{"formula": "2H-AlN", "case": "germanium on the nitrogen site (GeN), charge +1, spin 1, about Cs symmetry, nucleus: Al with 4 N at 1.86 to 2.28 Å and 1 Ge at 2.42 Å, 2.42 Å from the atom with the most spin", "xc": "DFT-HSE06", "remark": "the isotropic part lacks core polarization", "principal ²⁷Al hyperfine value (smallest in size) [MHz]": 7.75, "principal ²⁷Al hyperfine value (middle in size) [MHz]": -12.7, "principal ²⁷Al hyperfine value (largest in size) [MHz]": -12.8}
{"formula": "gas-phase reaction Ni(CO)3 → Ni(CO)2 + CO", "xc": "a collision-limit estimate on PBE0-D3(BJ)", "remark": "not checked against measurements", "log10 of an upper bound on the high-pressure rate constant in s⁻¹ (200 °C)": 2.2, "log10 of an upper bound on the high-pressure rate constant in s⁻¹ (300 °C)": 5.0, "log10 of an upper bound on the high-pressure rate constant in s⁻¹ (400 °C)": 6.9}
{"formula": "N_O in orthorhombic Hf0.5Zr0.5O2 between TiN(111) electrodes with 5.6 extra O per nm²", "case": "1.5 Å from the electrode's outer plane at interface 1, at a site bonded to 2 Hf + 3 Ti, 6.3×10¹³ per cm²", "xc": "DFT-HSE06", "remark": "one site in one model; run without spin; not checked against measurements", "formation energy at the electrode's Fermi level (against N2 molecules and O2 molecules) [eV]": 1.49}
{"formula": "bare (111)-oriented copper surface", "case": "ordered monolayer of the thiol C18H38S (R-SH → RS* + ½ H2, R = octadecyl), 4.55 molecules per nm², 1 per cell", "xc": "optB88-vdW on rev-vdW-DF2 geometries", "remark": "not checked against measurements; noisy by about 0.05 eV", "work function of the uncoated surface [eV]": 5.08}
{"formula": "adlayer of SiH on Si-terminated PtSi(011) (axes b < a < c)", "case": "1.58 nm² cell", "xc": "RPBE//rev-vdW-DF2", "remark": "not checked against measurements", "mean formation energy per adsorbate (0.6 per nm², against SiH4(g) and H2(g)) [eV]": 0.08, "mean formation energy per adsorbate (2.5 per nm², against SiH4(g) and H2(g)) [eV]": -0.16, "mean formation energy per adsorbate (5.1 per nm², against SiH4(g) and H2(g)) [eV]": -0.13, "mean formation energy per adsorbate (7.6 per nm², against SiH4(g) and H2(g)) [eV]": -0.11, "mean formation energy per adsorbate (10.1 per nm², against SiH4(g) and H2(g)) [eV]": -0.08, "mean formation energy per adsorbate (11.4 per nm², against SiH4(g) and H2(g)) [eV]": 0.02}
{"formula": "unsupported (011) nanosheet comprising 8 cationic layers of orthorhombic Pca21-HfO2", "case": "polar axis c, at +1.5% biaxial strain, with 1 × (OH⁻ added on the positive face and H⁺ added on the negative face) per 38 Å² cell", "xc": "LDA on r²SCAN+rVV10 geometries", "remark": "not checked against measurements; sensitive to the arrangement of H", "vacuum level at the polarization's positive face minus that at its negative face [eV]": 1.35}
{"formula": "beta-Si3N4", "sg": "P63/m", "case": "Sb on N's site, charge +1, spin 1/2, on the N site with 3 Si at a mean 1.74 Å, about Cs symmetry, nucleus: N with 3 Si at 1.68 to 1.73 Å, 3.57 Å from the atom with the most spin", "xc": "DD-PBE0 on HSE06 geometries", "remark": "this charge is never the stable one", "isotropic ¹⁴N hyperfine coupling a [MHz]": 8.68, "axial ¹⁴N hyperfine coupling b (A∥ = a + 2b) [MHz]": 1.04, "quadrupole coupling eQVzz/h of ¹⁴N [MHz]": -2.12, "net spin on the atom (in its Voronoi cell) [electrons]": 0.027}
{"formula": "the gas-phase dissociative ionization e⁻ + Ga(acac)3 → Ga(acac)2 + acac⁺ (rearranged) + 2 e⁻", "case": "acac: acetylacetonato", "xc": "PBE0-D3(BJ)//ωB97X-D3(BJ)", "remark": "not checked against measurements", "thermochemical threshold energy at 0 K [eV]": 12.36}
{"formula": "monoclinic ZrO2", "sg": "P21/c", "case": "hydrogen interstitial complexed with the hydrogen interstitial (H_{i}–H_{i}), charge +1, spin 1/2, about C1 symmetry, nucleus: Zr with 7 O at 2.13 to 2.25 Å and 1 H at 2.39 Å, with the most spin", "xc": "PBEsol on HSE06 geometries", "remark": "hardly checked against measurements for such a metal; this charge is never the stable one; much of the isotropic part may be the PAW potential's error; the isotropic part is numerically unsure by about 3 MHz; the orbital term is left out, and may be large; the isotropic part lacks core polarization", "isotropic ⁹¹Zr hyperfine coupling a [MHz]": 34.6}
{"formula": "polar o-HfO2 with 3.12% of the cations replaced by Sr and 1.56% of the O sites left vacant as compensation", "case": "(111) film at +1% biaxial strain, one quasi-random Hf31SrO63 cell, single domain, axis 1 the long one and 3 along the polarization as counted from fluorite", "xc": "r²SCAN+rVV10", "clamped-ion piezoelectric constant e33 [C/m²]": 0.57, "internal-strain part of the piezoelectric constant e33 [C/m²]": -1.89, "clamped-ion elastic constant C33 [GPa]": 432}
{"formula": "Ru (0001), bare", "case": "reaction Ru(EtCp)2 → C14H17Ru* + H* (by C-H scission; Ru(EtCp)2 = bis(ethylcyclopentadienyl)ruthenium) at a full inhibitor layer of butylphosphonic acid (bound by BuPO3H2 → PC4H10O3* + ½ H2; 5.7 per nm²), less one molecule per cell,, 1.57 nm² cell", "xc": "r²SCAN+rVV10", "remark": "the reference layer relaxed to a lower form", "Bader charge of the reacting C atom at the transition state [e]": -0.19, "Bader charge of the reacting H atom at the transition state [e]": -0.13}
{"formula": "HNMe2 adsorbed on bare Pd(111)", "case": "coverage 0.95 per nm², intact", "xc": "r²SCAN+rVV10", "net Bader charge on the adsorbate [e]": 0.19, "work function change on adsorption [eV]": -1.10}
{"formula": "C", "sg": "Fd-3m", "case": "substitutional fluorine atom (FC), net spin 0 μB at charge +1 and 1 μB at charge 0", "xc": "DD-r²SCAN", "remark": "other motions may carry the capture; such barriers missed their lab check, and real ones can be far lower", "Marcus capture barrier (hole capture at charge 0) [eV]": 0.78}
{"formula": "clean Si(001)-2×1 (4-dimer supercell)", "case": "neutral Al atom on Si's site, 1.18 nm² cell", "xc": "RPBE//r²SCAN+rVV10", "remark": "r2SCAN+rVV10 missed its lab check; may include the trapping of the dopant's carrier", "segregation energy from the ninth atomic layer to the top atomic layer (negative if favourable) [eV]": -0.88, "segregation energy from the ninth atomic layer to the second atomic layer (negative if favourable) [eV]": -0.32, "segregation energy from the ninth atomic layer to the third atomic layer (between the dimer rows) (negative if favourable) [eV]": -0.23, "segregation energy from the ninth atomic layer to the third atomic layer (under a dimer row) (negative if favourable) [eV]": -0.53, "segregation energy from the ninth atomic layer to the fourth atomic layer (between the dimer rows) (negative if favourable) [eV]": -0.05, "segregation energy from the ninth atomic layer to the fourth atomic layer (under a dimer row) (negative if favourable) [eV]": 0.21}
{"formula": "gaseous Mo(allyl)(CO)2", "case": "name: (allyl)dicarbonylmolybdenum", "xc": "ωB97X-D3(BJ)", "remark": "a ground state's spin is unsure", "lowest Hirshfeld spin population on one carbonyl ligand": 0.05, "highest Hirshfeld spin population on one carbonyl ligand": 0.18}
{"formula": "alpha-quartz SiO2", "sg": "P3221", "case": "Zr on Si's site, in the growth that favours it most, with chemical potentials relative to the elements of -2.43 eV for Zr and 0 eV for Si", "xc": "r²SCAN with HSE06 band edges", "remark": "not converged with the cell's size; not checked against measurements", "formation energy with Fermi level at valence band top (charge 0) [eV]": 1.84, "formation energy with Fermi level at valence band top (charge -1) [eV]": 9.34, "formation energy with Fermi level at valence band top (charge -2) [eV]": 16.17, "formation energy with Fermi level in mid gap [eV]": 1.84}
{"formula": "tetragonal (P42/nmc) HfO2 with uncompensated O vacancies on 6.25% of the O sites", "case": "stress-free, Hf32O60 cell", "xc": "HSE06 on r²SCAN+rVV10 geometries", "remark": "not checked against measurements; the tetragonal cell is distorted, and is tetragonal only on average", "theoretical band gap (counting any defect levels) [eV]": 1.30}
{"formula": "gaseous PH2(SiMe3)", "case": "name: (trimethylsilyl)phosphine", "xc": "r²SCAN-D4//ωB97X-D3(BJ)", "remark": "not checked against measurements", "vertical ionization energy [eV]": 8.89, "adiabatic ionization energy [eV]": 8.11}
{"formula": "bare a-InGaZnO4", "case": "surface In atom (bonded to 3 O; 1.3 Å below the adsorbate-free surface's top heavy atom) beside reacted Si2H6 (split into H3OSi (with O from the slab, with no bond to the surface) and SiH3 (on O)), coverage 0.86 per nm²", "xc": "r²SCAN+rVV10", "remark": "one small patch, and a learned potential made the glass; other products may be lower", "shortest bond length In-O [Å]": 2.02, "longest bond length In-O [Å]": 2.28}
{"formula": "non-crystalline Ga2O3", "case": "O atom (bonded to 3 Ga; 3.61 Å from the defect) at interstitial H (charge -1; as a hydroxyl; nearest metals Ga at 2.5 Å, Ga at 2.6 Å, Ga at 2.6 Å, Ga at 2.7 Å and Ga at 3.0 Å)", "xc": "DFT-r2SCAN", "remark": "not checked against measurements; a learned potential made the glass; metals trap two of the electrons, and in HSE06 such forms are almost never as stable as charge +1; without the cell's charged background, about 0.2 eV higher per unit of positive charge; with the core hole its sign may differ", "initial-state O 1s binding-energy shift (relative to its element's mean in the defect-free film) [eV]": -0.34, "initial-state O 1s binding-energy shift (relative to the same atom without the defect) [eV]": -0.16}
{"formula": "Si32C16O48H32 model of organosilicate glass (SiCOH) in which one bridge in four is CH2", "case": "one CH4 molecule, at one cell's bottleneck, in a ring of 11 Si, 5 C and 6 O atoms, centred 1.43 Å from the nearest atom of the undisturbed glass, closest contact H to H 1.79 Å", "xc": "r²SCAN+rVV10", "remark": "the glass is a bond-switching model", "length of the hop over the barrier [Å]": 7.7, "largest net move of an atom of the glass in the hop over the barrier [Å]": 0.1, "barrier of that single hop from its shallower side (at coarser settings) [eV]": 1.60, "barrier of that single hop from its deeper side (at coarser settings) [eV]": 1.60}
{"formula": "gaseous AlH2(nPr)⁺", "case": "doublet, cation of: dihydrido(propyl)aluminium", "xc": "ωB97X-D3(BJ)", "Al-H distance (center to ligand) [Å]": 1.558, "Al-C distance (center to ligand) [Å]": 2.205, "smallest C-Al-H angle [degrees]": 106, "largest C-Al-H angle [degrees]": 107, "H-Al-H angle [degrees]": 145}
{"formula": "HCl on the Al/Co-terminated (110) surface of CoAl", "xc": "detailed balance with unit sticking on r²SCAN+rVV10//rev-vdW-DF2", "remark": "the same calculation in rev-vdW-DF2 missed its lab check on binding energies; the slab's lower magnetic state isn't used", "log10 of the desorption rate constant in s⁻¹ (200 °C)": 11.4, "log10 of the desorption rate constant in s⁻¹ (300 °C)": 11.8, "log10 of the desorption rate constant in s⁻¹ (400 °C)": 12.0}
{"formula": "gas-phase dissociation HfCp(OMe)⁺ → HfCp⁺ + OCH3", "xc": "ωB97M-V//ωB97X-D3(BJ)", "remark": "not checked against measurements; a ground state's spin is unsure; spin-contaminated", "dissociation energy at 0 K [eV]": 5.26}
{"formula": "additional silver atom in the amorphous Ta4N matrix", "case": "relaxed from the largest voids, mean over sites", "xc": "RPBE on r²SCAN geometries", "remark": "the same calculation in r2SCAN missed its lab check; a learned potential made the glass; other atoms move most in some hops; single hops understate the barrier to diffusion", "barrier of the easiest single hop [eV]": 1.99, "solution energy at the easiest hop's saddle (against bulk Ag) [eV]": 3.06}
{"formula": "N on O's site in amorphous In-Zn oxide (In:Zn = 5:1)", "case": "at an O site originally bonded to Zn at 1.86 Å, Zn at 1.98 Å, In at 2.04 Å", "xc": "HISS", "remark": "a learned potential made the glass; not checked against measurements, and a related check on crystals missed; one site in one model", "reaction energy of filling the O vacancy (negative if favourable) (from ½N2, charge 0 when empty and -1 when filled, Fermi level at the conduction band minimum) [eV]": 2.28, "reaction energy of filling the O vacancy (negative if favourable) (from ½N2, charge +2 when empty and -1 when filled, Fermi level at the conduction band minimum) [eV]": 1.08}
{"formula": "hydroxyl-terminated α-Al2O3(0001) at a bridging OH coverage of 15.3 nm⁻²", "case": "F atom (bonded to Al; accepting 2 H bonds from O) of intact adsorbed AlMe2F, coverage 0.73 per nm²", "xc": "r²SCAN ΔSCF on r²SCAN+rVV10 geometries", "remark": "its lab check passed, but had no case like this", "core-level F 1s binding energy (from the vacuum level of the adsorbate-free surface, calibrated to one measured line) [eV]": 689.38}
{"formula": "an O vacancy near the interface of amorphous Al2O3 on amorphous InGaZn4O7", "case": "0.2 Å into the amorphous Al2O3 from interface 1, at a site bonded to 1 Al + 1 Ga + 2 Zn", "xc": "DFT-HSE06", "remark": "one site in one model; a metastable level; a nearby site is lower; a lower state of another sort isn't counted; not converged with the cell's size; this method missed its lab check", "transition level above valence band of amorphous InGaZn4O7 (+1/0) [eV]": 2.21, "transition level below conduction band of amorphous InGaZn4O7 (+1/0) [eV]": 0.27, "transition level above valence band of amorphous Al2O3 (+1/0) [eV]": 2.07, "transition level below conduction band of amorphous Al2O3 (+1/0) [eV]": 3.37}
{"formula": "Al substituting for W at the (114)[1-10] symmetric tilt grain boundary in C11b WSi2", "case": "one solute atom per 0.82 nm²", "xc": "DFT-PBEsol", "remark": "not checked against measurements", "Rice-Wang change in the work of separation per solute atom (negative if embrittling) (solute at its most stable site on either fracture surface) [eV]": -1.69}
{"formula": "the reaction PF* → F* + P* on Si-terminated NiSi2(111)", "xc": "RPBE//rev-vdW-DF2", "activation barrier from the adsorbed reactant [eV]": 0.46}
{"formula": "Ni-Al compound NiAl", "sg": "Pm-3m", "case": "chlorine on the nickel site (ClNi)", "xc": "LAK + defect scattering theory", "remark": "not checked against measurements", "residual resistivity in the dilute limit [μΩ cm per at.%]": 15.4}
{"formula": "SiO2 film on the Si(001) substrate in model 3", "case": "O atom (bonded to 2 Si at 1.63 to 1.65 Å with an angle of 132°; 3.3 Å from the defect's centre; 1.7 Å into the amorphous SiO2 from the interface) at an O vacancy (charge 0; 0.4 Å into the Si from the interface) in a stack", "xc": "PBEsol ΔSCF on HSE06 geometries", "remark": "atoms' shifts narrowly missed their lab check; one small model of the interface", "core-level O 1s binding-energy shift (relative to the mean line inside the amorphous SiO2 without the defect) [eV]": -0.76, "initial-state part of the O 1s shift (relative to the mean line inside the amorphous SiO2 without the defect) [eV]": 0.08, "final-state (screening) part of the O 1s shift (relative to the mean line inside the amorphous SiO2 without the defect) [eV]": -0.84}